Computed values

formula  space group  theory  computed band gap [eV]
Mg₁₂S₂₃  P3  HSE06  3.5